First-principles data

rhombohedral GeTe(11-20)/rhombohedral MoS2(0001) was studied in r2SCAN+rVV10, where its ideal work of separation (W_sep) equals 0.301 J m-2, its shortest interatomic distance across the interface equals 3.41 angstrom and its interfacial dipole equals -0.342 eV.
In(101) on SrF2(111) (fluorite structure) was studied in r2SCAN+rVV10, where its interface distance d_int equals 2.87 angstrom.
orthorhombic Ta3N5(001)/cubic InAs(110) was studied in r2SCAN+rVV10, where its ideal work of separation (W_sep) equals 0.719 J m-2, its shortest interatomic distance across the interface equals 2.26 angstrom and its interfacial dipole equals -0.226 eV.
Within r2SCAN+rVV10, PtSeTe on PtSeS is found to have an E_bind of 15.7 meV/Å^2, a vertical distance between the layers of 3.47 angstrom and an interfacial dipole of -0.407 eV.
Within r2SCAN+rVV10, orthorhombic Sb2Se3(100)/cubic CaSe(100) is found to have an ideal work of separation (W_sep) of 0.264 J m-2, a shortest interatomic distance across the interface of 3.11 angstrom and an interfacial dipole of 0.0947 eV.
Within r2SCAN+rVV10 with HSE06 band edges, cubic LaAlO3(110) with a hexagonal Ti2InN(0001) overlayer (remark: this method failed a lab check: a barrier's change between two metals on one substrate) is found to have a Schottky barrier Φ_n of 0.377 eV and a Schottky barrier Φ_p of 4.49 eV.
Within r2SCAN+rVV10, trigonal Sb2Te(0001)/tetragonal SmSF(001) (remark: this method failed a lab check: work of separation) is found to have an ideal work of separation (W_sep) of 0.403 J m-2.
rock-salt MgO(100) with an orthorhombic Ag3Sn(001) overlayer was studied in r2SCAN+rVV10 with HSE06 band edges (remark: this method failed a lab check: a barrier's change between two metals on one substrate), where its Schottky barrier Φ_n equals 3.49 eV and its Schottky barrier Φ_p equals 3.20 eV.
Pmc21 ScAlN2(110) [wurtzite (10-10)] on I-42d CuInSe2(110) was studied in r2SCAN+rVV10, where its ideal work of separation (W_sep) equals 1.29 J m-2, its shortest interatomic distance across the interface equals 1.86 angstrom and its interfacial dipole equals -1.41 eV.
a Fe(110) coating on BaWO4(101) was studied in r2SCAN+rVV10 with HSE06 band edges, where its Schottky barrier Φ_n equals 1.86 eV.
Within r2SCAN+rVV10, orthorhombic MgGeN2(120)/orthorhombic KCuO2(110) is found to have an ideal work of separation (W_sep) of 1.11 J m-2, a shortest interatomic distance across the interface of 1.93 angstrom and an interfacial dipole of 2.73 eV.
orthorhombic LiC(101)/orthorhombic Sb2Se3(100) was studied in r2SCAN+rVV10 with HSE06 band edges, where its ΔE_v (LiC relative to Sb2Se3) equals -0.730 eV and its ΔE_c (LiC relative to Sb2Se3) equals 2.57 eV.
tetragonal YPO4(110) with a cubic TiN(100) overlayer was studied in r2SCAN+rVV10 with HSE06 band edges (remark: this method failed a lab check: a barrier's change between two metals on one substrate), where its Schottky barrier Φ_n equals 2.21 eV and its Schottky barrier Φ_p equals 5.66 eV.
gamma-TiAl (space group P4/mmm) (partner: Cu(001)) was studied in DFT (PBEsol), where its DFT-PBEsol W_adh for the interface with Cu(001) equals 3.66 J m-2 and its wetting ratio W_ad/2γ with Cu(001) (PBEsol) equals 0.997.
Within r2SCAN with HSE06 band edges, Ga on Si(001) is found to have a Schottky barrier Φ_n of 0.752 eV and a Schottky barrier Φ_p of 0.367 eV. When Ga on Si is measured, the Schottky barrier for electrons is 0.72 eV (C-V).
Be3Co/a-SiO2 was studied in r2SCAN with HSE06 band edges (remark: a learned potential made the glass; doubtful), where its Schottky barrier Φ_p equals 5.37 eV.
monoclinic Ga4SnO8 (space group C2/m) was studied in r2SCAN meta-GGA, where its modulus of elasticity in shear equals 73 GPa and its modulus of elasticity equals 190 GPa.
Within r2SCAN+rVV10, delafossite PtCoO2(01-12)/monoclinic ZrO2(11-1) (remark: this method failed a lab check: work of separation) is found to have an ideal work of separation (W_sep) of 1.70 J m-2.
Within r2SCAN meta-GGA, rhombohedral Hf2NiAl3 (space group R-3m) is found to have a computed band-gap energy of 0.0 eV.
orthorhombic Fe3Al2Si4(001)/bcc W(110) was studied in r2SCAN+rVV10, where its ideal work of separation (W_sep) equals 4.67 J m-2, its shortest interatomic distance across the interface equals 2.42 angstrom and its ΔΦ (Fe3Al2Si4 relative to W) equals -0.340 eV.
Within r2SCAN+rVV10 with HSE06 band edges, 1L-MoSe2/1L-PbI2 is found to have a ΔE_c (MoSe2 relative to PbI2) of 0.434 eV.
Within r2SCAN with hybrid band edges, the a-Be0.8Zr0.2O1.2/4H-SiC interface (remark: a learned potential made the glass; this method failed a lab check: barrier for electrons) is found to have a ΔE_c (Be0.8Zr0.2O1.2 relative to 4H-SiC) of 1.50 eV.
Pmc21 ScAlN2(010) [wurtzite (10-10)] on Fm-3m CdO(100) was studied in r2SCAN+rVV10 with HSE06 band edges, where its ΔE_v (ScAlN2 relative to CdO) equals 1.01 eV and its ΔE_c (ScAlN2 relative to CdO) equals 4.34 eV.
Within r2SCAN+rVV10 with HSE06 band edges, zinc-blende ZnTe(110) with an α2-Ti3Al(10-10) overlayer (remark: this method failed a lab check: a barrier's change between two metals on one substrate) is found to have a Schottky barrier Φ_n of 0.822 eV and a Schottky barrier Φ_p of 1.21 eV.